the reaction Rh(C2H4)2(acac)* → Rh(C2H4)(acac)* + C2H4* on Rh(111) precovered with 10.2 O per nm², 1.57 nm² cell, acac: acetylacetonate | RPBE//rev-vdW-DF2 (remark: it binds differently on the clean surface; the clean surface's value is doubtful) | TS energy shift, covered minus clean surface, gas-referenced: 0.16 eV
NH3* → NH2* + H* on Ir(211) already carrying 14.6 × 10¹⁴ F adatoms/cm², surface cell area 1.09 nm² | rev-vdW-DF2 (remark: this method missed its lab check on clean surfaces' barriers; the layer has a lower arrangement that the search missed; the barrier may be too high, as the path starts above the reactants' lowest state; the surface itself rearranges; the layer rearranges into a higher form than its reference, and a lower one may exist) | energy barrier for the surface reaction from the adsorbed initial state: 3.23 eV | Ea,app (from the gas-phase reactant): 0.43 eV | TS energy shift, covered minus clean surface, gas-referenced: 0.97 eV
gaseous InH(OEt), name: ethoxohydridoindium | binary-encounter-Bethe (BEB) theory on G0W0 levels//ωB97X-D3(BJ) (remark: not checked against measurements) | Maxwellian electron-impact ionization rate coefficient at Te = 2 eV: 5e-16 m³/s | Maxwellian electron-impact ionization rate coefficient at Te = 3 eV: 3.3e-15 m³/s | Maxwellian electron-impact ionization rate coefficient at Te = 5 eV: 1.9e-14 m³/s | Maxwellian electron-impact ionization rate coefficient at Te = 10 eV: 9.1e-14 m³/s
hydroxylated m-HfO2(-111) with 2.3 terminal and 2.3 bridging OH groups per nm², gain peak (mostly the O-H stretch of hydrogen-bonded OH bonded to two Hf; the higher in wavenumber of 2 such) in the infrared difference spectrum (after less before, reacting groups only, field normal to the surface, 20 cm-1 line width) of the step O-H* + Si(nPr)Cl3 → O-Si(nPr)Cl2* + HCl, cell area 1.3 nm² | r2SCAN+rVV10 (remark: not checked against measurements; the product may have lower forms) | increase in infrared intensity per cell (equivalent single line of the same height): 43 km/mol
a shorted capacitor of polar (Pca21) Hf0.5Zr0.5O2 (111) between Ru(0001) electrodes, 6 cation planes thick, ordered alloy, hcp Ru strained to fit the film, abrupt single-domain model, polarization counted from cubic fluorite, with Nb in place of the metal of the electrode's first plane at its top interface, polarized toward the top interface, planes counted from the interface that the polarization points away from | r2SCAN+rVV10 (remark: not checked against measurements; the film became distorted at an interface) | N(EF) in cation plane 1: 0.088 per eV per cation | N(EF) in cation plane 2: 0.0052 per eV per cation | N(EF) in cation plane 3: 0.00029 per eV per cation | N(EF) in cation plane 4: 0.00038 per eV per cation | N(EF) in cation plane 5: 0.0084 per eV per cation | N(EF) in cation plane 6: 0.15 per eV per cation
aq. reaction producing NH3 + AlFCl2(H2O) from HF + AlCl2(NH2)(H2O), non-ionized species at 1 mol·L⁻¹ in pure water, solvent not modeled explicitly | ωB97M-V/SMD//B3LYP-D4 (remark: checked against only a few measurements; the continuum hydrates HF too weakly) | ΔG at 25 °C: -18.2 kJ/mol | reaction energy (electronic, no ZPE or thermal corrections): -12.4 kJ/mol
perovskite cell of 8 PbTiO3 units with 1 of its titanium atoms replaced by zirconium, fully optimized at 0 GPa, space group P4mm, pseudocubic axes chosen so that a ≤ b ≤ c | DFT-LDA (remark: not checked against measurements; functionals give different forms of the perovskite cell; includes local shifts around the defects) | mean Ti polar displacement along the a axis: 0.000 angstrom | mean polar off-centring of titanium along the b axis: 0.000 angstrom | mean Ti polar displacement along the c axis: 0.293 angstrom
HZO in Pc, yttrium on the hafnium site complexed with carbon on the oxygen site, polar orthorhombic phase, Hf and Zr in alternate (001) planes, charge 0, spin 1/2, on the O site with 2 Hf and 2 Zr at a mean 2.19 Å, about C1 symmetry, nucleus: Zr with 7 O at 1.99 to 2.28 Å, 4.54 Å from the atom with the most spin | DD-PBE0 on HSE06 geometries (remark: this charge is never the stable one) | spin-up minus spin-down electron count in the atom's Voronoi cell: 0.005 electrons
gaseous ZnEt(iBu), name: ethyl(isobutyl)zinc | binary-encounter-Bethe (BEB) theory on G0W0 levels//ωB97X-D3(BJ) (remark: not checked against measurements) | total cross section for ionization by electron impact at 70 eV: 21.1 Å² | total cross section for ionization by electron impact at 100 eV: 20.6 Å² | total cross section for ionization by electron impact at 200 eV: 16.7 Å² | total cross section for ionization by electron impact at 500 eV: 10.2 Å² | total cross section for ionization by electron impact at 1000 eV: 6.31 Å²
Σ9 (7 7 10)/(-1 -1 14)[1-10] asymmetric tilt grain boundary in bcc Ta | LAK + Landauer transport (remark: the same calculation in r2SCAN missed its lab check; may include another fault beside the boundary; may depend on the cell's size) | specific resistance: 1.43 fΩ m² | ⟨R⟩ for electrons impinging from the (7 7 10) grain: 69.9 % | ⟨R⟩ for electrons impinging from the (-1 -1 14) grain: 70.9 % | area-normalized Landauer conductance: 0.4921 ×10¹⁵ S/m²
gold interstitial in amorphous HfSiO4, charge +1 e, most stable site in each amorphous cell, cell-averaged | r2SCAN meta-GGA (remark: a learned potential made the glass) | Bader charge on the Au atom: 0.49 e | net magnetic moment (spin): 0.0 Bohr magnetons
α-SiO2 (cristobalite) (101) functionalized with 4.9 NH2 groups per nm², etch step (*O)3Si(OH) + H2O(g) + H2O(g) → (*O)2Si(OH)2 + *OH + H2O(g) (H2O breaking the Si-O back bond, with a second H2O as the proton's relay), 1.63 nm² surface cell | HSE06-D3(BJ)//r2SCAN+rVV10 (remark: not checked against measurements; the surface is metastable, as it has a lower form) | coadsorption energy E_coads of both reactant molecules (negative = bound): -1.16 eV | E(separated products) − E(separated reactants): 0.54 eV | reaction energy ΔE at the most favourable site found (isolated reactants to isolated products): -0.02 eV | energy change on forming the adsorbed products from the separated reactants: 0.21 eV
the reaction HfCpCl2* → HfCl2* + (Cp)* on Hf/N-terminated HfN(100) | RPBE//rev-vdW-DF2 (remark: a much lower path may exist; DFT didn't follow the whole path) | energy barrier for the surface reaction from the adsorbed initial state: 1.44 eV
amorphous multicomponent oxide with In, Ga and Zn cations in a mole ratio of 1:3:2, O atom (neighbours Zn at 1.99 Å (which has 4 O), Zn at 2.03 Å (4 O), Zn at 2.05 Å (4 O), In at 2.11 Å (5 O)), pristine, quenched model 5, 1 eV broadening, energies calibrated against the measured ZnO peak | r2SCAN with half a core hole (remark: such values missed their lab check; a learned potential made the glass) | O K-edge onset energy (σ = 0.25 Mb): 531.54 eV | centroid energy of the O K-edge absorption spectrum between 528 and 548 eV: 538.65 eV | O K-edge XAS peak position (1st of 3 peaks): 533.9 eV | O K-edge absorption peak energy (2nd of 3 peaks): 536.6 eV | energy position of peak 3 of 3 in the O K-edge absorption spectrum: 543.7 eV
amorphous In-Zn oxide (In:Zn = 1:5), Zn atom (bonded to 2 O and 1 H; to 4 O without the defect; 1.73 Å from the defect) at interstitial H (charge -1; as H on metal; nearest metals Zn at 1.7 Å, Zn at 1.7 Å, Zn at 1.9 Å, Zn at 3.1 Å and Zn at 3.2 Å) | HSE06 on r2SCAN geometries (remark: such values missed their lab check; a learned potential made the glass; usually not the lowest form at this charge) | ⁶⁷Zn C_Q: 48.3 MHz
a 4-atom W cluster on bare monoclinic WO3(001), lowest form found, unreacted with the surface | DFT (PBEsol) (remark: the same calculation in r2SCAN+rVV10 missed its lab check; may include a change of the surface itself; an atom lies within the surface; rests on an intact structure that is metastable against reacting with the surface) | energy per atom to break the cluster up completely into isolated adatoms on the surface: -0.51 eV | detachment energy of one atom to an isolated adatom: -0.70 eV | formation energy per atom with respect to bulk metal: 2.12 eV | Eb = (E_slab + n E_atom − E_cluster/slab)/n: 7.03 eV
reaction chd* → cyclo[CH2CHCHCHCHCH]* + H* on Mo(110) precovered with 1.7 PhEt per nm², 1.75 nm² cell, PhEt: ethylbenzene, chd: 1,3-cyclohexadiene | rev-vdW-DF2 (remark: this method missed its lab check on clean surfaces' barriers; the layer rearranges into a higher form than its reference, and a lower one may exist; the search may have missed a lower arrangement of the layer; any barrier to entering the layer is left out) | Ea,app (from the gas-phase reactant): -1.94 eV
gaseous InCl2(StBu), name: (tert-butanethiolato)dichloroindium | binary-encounter-Bethe (BEB) theory on Hartree-Fock orbitals with an ωB97M-V threshold (remark: this method missed its lab check) | maximum total electron-impact ionization cross section: 23.0 Å²
clean AlN(10-10), N atom (bonded to N, and to N of the surface) of intact adsorbed N2O, θ = 1.08 nm⁻² | r2SCAN on r2SCAN+rVV10 geometries | ground-state QTAIM charge of N: -0.20 e | final-state partial charge on N from Bader analysis, including the charge of the core hole: -0.45 e | adsorbate's uptake of Bader electrons in response to core ionisation (overstates the charge transfer): 0.52
amorphous multicomponent oxide with In, Ga and Zn cations in a mole ratio of 5:1:3, Ga atom (bonded to 4 O; 2.65 Å from the defect) at an O vacancy holding one H (charge +1; as H on metal; the missing O was bonded to 2 In and 2 Zn; nearest metals Zn at 1.9 Å, Zn at 2.0 Å, In at 2.2 Å, In at 2.4 Å and Ga at 3.3 Å) | LAK on r2SCAN geometries (remark: such values missed their lab check; a learned potential made the glass) | ⁷¹Ga quadrupolar coupling constant C_Q: 8.5 MHz
2H-phase MoS2 (P63/mmc) with 6.25% substitution of Sb for S (dopant density 2.3×10²¹ cm⁻³), bulk vdW solid, neutral dopant array, undoped-host lattice parameters from r2SCAN+rVV10, site point group 3m | r2SCAN+rVV10 (remark: not checked against measurements) | mean radius R1 of the first coordination shell of Sb: 2.755 angstrom | deviation of the antimony position from the ideal site: 0.39 angstrom | magnetic moment per dopant atom: 0.70 Bohr magnetons | mean bond distance between the atom to be replaced and its first neighbours in the perfect host crystal: 2.405 angstrom
dititanium nitride in P4_2/mnm, vacancy-mediated sodium diffusion, Ti sublattice, paired with V_Ti, rich limits at the elemental references or the onset of spontaneous vacancy formation, other compounds not considered | PBEsol on r2SCAN geometries (remark: the same calculation in r2SCAN missed its lab check; diffusion in real samples may be far faster) | activation energy for diffusion including vacancy formation in the titanium-rich limit: 6.11 eV | activation energy for diffusion including vacancy formation in the nitrogen-rich limit: 3.90 eV
clean Si(001)-(2×1) with a top layer of Sb, neutral S atom on Si's site, 2.36 nm² surface cell | r2SCAN+rVV10 (remark: this method missed its lab check; may include the trapping of the dopant's carrier; the dopant has lost some of that site's bonds) | second-layer (first subsurface layer) segregation energy, referenced to the ninth layer, negative if favourable: -0.78 eV | E(layer 4, between dimer rows) − E(layer 9): 0.05 eV
a-Ga-Zn-O (cation ratio Ga:Zn = 1:2), Zn atom (bonded to 3 O; to 4 O without the defect; 3.34 Å from the defect) at an O vacancy holding one H (charge +1; as H on metal; the missing O was bonded to 1 Ga and 3 Zn; nearest metals Zn at 1.7 Å, Zn at 2.3 Å, Zn at 2.5 Å, Zn at 2.6 Å and Ga at 3.3 Å) | r2SCAN meta-GGA (remark: such values missed their lab check; a learned potential made the glass; includes a lasting rearrangement of the glass) | ⁶⁷Zn C_Q: 56.7 MHz | EFG tensor asymmetry: 0.01
Si0.5Ge0.5(100)-(2×1):H surface (initially one H per dimer atom) with HF added at a coverage of 3.3 nm⁻², recoil ejection of F from the surface, single recoil event of 8.195 eV, outermost F knocked outward at 0° to the surface normal, 1 F-Si bond to the substrate, 1.22 nm² supercell at 0 K | r2SCAN molecular dynamics | upward displacement of the F atom at 76.06 fs: 3.51 angstrom
O vacancy with added S near the amorphous HfO2/amorphous InGaZnO4 interface, 0.8 Å deep in a-InGaZnO4, measured from interface 1 | HSE06 hybrid DFT (remark: one site in one model; a nearby site is lower; a lower state of another sort isn't counted; includes a wider rearrangement of the stack; a lower structure may be missing; the passivant doesn't stay bonded at the defect; an unsure charge correction; not checked against measurements) | binding energy of S relative to a free S atom (positive if bound), Fermi level at the VBM of amorphous InGaZnO4: 10.83 eV | Eb(S) at EF = midgap of a-InGaZnO4 (vs. free S atom, Eb > 0 means bound): 5.58 eV
MoSe2 (2H polytype, P63/mmc) containing 6.7×10²⁰ S atoms per cm³ on 2.08% of its Se lattice sites, bulk layered structure, periodically repeated neutral impurities, r2SCAN+rVV10 lattice of the pure host, spin-orbit coupling not included | LAK on r2SCAN+rVV10 geometries (remark: not checked against measurements) | doping-induced valence band edge shift (aligned at the host cores): 0.007 eV | Bloch character retained by the valence band edge: 100 % | proportion of the VBM wavefunction residing on S: 0.7 % | change in CBM energy due to doping, with the host atom cores as reference: 0.006 eV | spectral weight retained by the conduction band edge: 99 % | S contribution to the conduction band minimum: 0.4 %
amorphous multicomponent oxide with In, Ga and Zn cations in a mole ratio of 3:2:1, O atom (bonded to 2 In and 2 Zn; to 3 In and 1 Zn without the defect; 3.81 Å from the defect) at an O vacancy holding one H (charge -1; as H on metal; the missing O was bonded to 1 In, 1 Ga and 2 Zn; nearest metals Ga at 1.8 Å, Zn at 2.1 Å, In at 2.4 Å, Zn at 2.7 Å and Ga at 3.2 Å) | LAK on r2SCAN geometries (remark: such values missed their lab check; a learned potential made the glass; it may ionize in a larger cell; metals trap two of the electrons, and in HSE06 such forms are almost never as stable as charge +1) | ¹⁷O QCC (C_Q): 2.45 MHz
SrF2(111), reaction Sr(NMe2)2* → Sr vacancy + Sr(NMe2)2(g) at a top Sr atom (originally bonded to 7 F), 1.29 nm² cell | r2SCAN+rVV10 (remark: not checked against measurements) | E_des(etch product): 5.77 eV
diamond cubic Si in Fd-3m, interstitial Rh, charge +1, spin 1, about Td symmetry, nucleus: Si with 4 Si at 2.36 to 2.40 Å and 1 Rh at 2.75 Å, 2.75 Å from the atom with the most spin, mean of 6 alike | PBEsol on HSE06 geometries (remark: not a gapped ground state in this method) | spin-up minus spin-down electron count in the atom's Voronoi cell: 0.028 electrons
fluorine-doped cubic SrTiO3 (space group Pm-3m), 1.23% O-site substitution, 6.2×10²⁰ cm⁻³, regularly spaced neutral dopants, constrained to the pristine r2SCAN cell, no SO coupling | LAK on r2SCAN geometries (remark: not checked against measurements; forms that distort the whole host were lower) | Fermi level relative to the conduction band minimum: 0.107 eV
monoclinic zirconia in P2_1/c, silicon on the zirconium site complexed with lanthanum on the zirconium site, charge 0, spin 1/2, about C1 symmetry, nucleus: O with 1 Si at 1.69 Å, 1 Zr at 2.20 Å and 1 La at 2.55 Å, 2.13 Å from the atom with the most spin | DD-PBE0 on HSE06 geometries (remark: a lower, rearranged state exists) | a_iso(¹⁷O): -76.4 MHz | ¹⁷O anisotropic hfi parameter (A∥ − a)/2: -43.0 MHz | ¹⁷O CQ: 5.15 MHz | spin-up minus spin-down electron count in the atom's Voronoi cell: 0.255 electrons